Simulation summary

crystal  symmetry  system  measured  theory  remark  result
ZnSiCS  R3m  (11-20) surface, 4.9 Å film  -  PBE+D3(BJ)  -  calculated electronic band gap 0.00 eV
rhombohedral LiSbTe2  No. 166  (11-20) surface plane, 8.5 Å thick film  -  MS2  -  calculated minimum direct band gap 1.027 eV
tetragonal Sn3GeO8  No. 121  -  -  DFT (PBEsol)  -  electron effective mass m* 0.14 m0
rhodochrosite (MnCO3)  R-3c  -  a = 4.75, c = 15.65 Å (G0_1 (calcite type))  DFT (PBEsol)  -  cell parameter a 4.750 Å; lattice parameter c 15.36 Å
CoNiGe2  Pmn21  -  -  BLYP  -  DOS within ~0.4 eV of E_F 0.445 states/eV per atom
rhombohedral MgGa2O4 (magnesium gallium oxide)  No. 160  -  -  MACE-MPA-0 (machine-learned potential)  -  enthalpy of formation -2.27 eV per atom
AgCuNiSn  F-43m  Bi substituting for Sn, 1 in 8  -  DFT (PBEsol)  -  ΔE_sub 0.96 eV
triclinic Bi4S3Te3  No. 2  neutral bismuth-on-tellurium antisite (6-fold site), supercell size: 30 atoms  -  PBE+D3(BJ)  doubtful  cell spin magnetic moment 0.160 μ_B; maximum local spin moment 0.030 μ_B
cuprite-type Ag2O  -  -  band gap = 1.46 eV  HSE06 hybrid DFT  -  calculated electronic band gap 1.24 eV
InGaNAs  P3m1  neutral Ga interstitial, 36-atom cell  -  DFT (PBEsol)  -  displacement d_max of the most displaced host atom 0.151 Å
rhombohedral Al4P2AsSb  No. 160  (11-20) surface plane, 8.1 Å thick film  -  r2SCAN meta-GGA  -  EA 4.17 eV
triclinic TiGeSi2N4O2  No. 1  -  -  DFT (PBEsol)  -  mean atomic volume 13.5 Å³/atom
monoclinic Ba2N2C2S2ICl  No. 6  -  -  MACE-MPA-0+D3(BJ) (machine-learned potential)  -  mean atomic volume 26.0 Å³/atom
tetragonal BaMn2As2 (barium manganese arsenide)  No. 139  (101) surface plane, 11.2 Å thick film  -  DFT (PBE)  not the ground state  work function φ 3.79 eV
monoclinic HfZrS3Te  No. 8  -  -  rVV10  -  calculated electronic band gap 0.00 eV
AgP2  P21/c  (100) surface, 11.3 Å film  -  PBE+D3  -  EA 2.72 eV
BN  P-6m2  -  BN (hexagonal, P63/mmc): formation enthalpy = -60.7 kcal/mol, or -1.32 eV/atom (298 K, combustion calorimetry)  PET-OMAD-S (machine-learned potential)  doubtful: it includes the strain energy of another functional's geometry  enthalpy of formation -1.36 eV per atom
monoclinic Pb2SSe  No. 12  (010) surface plane, 8.4 Å thick film  -  DFT-LDA  -  EA 3.80 eV
Sb2SeTe2  -  2D sheet  -  LAK  -  EA 3.90 eV
trigonal Cd3SSeTe  No. 156  (11-20) surface plane, 8.8 Å thick film  -  DFT (PBE)  -  ⟨d_NN⟩ 2.608 Å; extent of the slab's atomic coordinates along the surface normal 7.650 Å; shortest nearest-neighbor distance 2.502 Å
orthorhombic SnGeSe2  No. 26  2D sheet, 1-layer  -  r²SCAN+rVV10  doubtful  ionization potential 4.89 eV
orthorhombic Ti2HfCN2  No. 71  (010) surface plane, 6.7 Å thick film  -  MACE-MPA-0 (machine-learned potential)  -  surface energy per unit area 1.63 J/m²
NbW4  I4/mmm  (110) surface, 9.0 Å film  -  DFT (PBEsol)  -  DOS within ~0.2 eV of E_F 0.700 states/eV per atom
B2 NiAl  No. 221  (110) surface plane, 6.1 Å thick film  -  DFT-LDA  doubtful: it includes the strain energy of another functional's geometry  surface energy per unit area 2.00 J/m²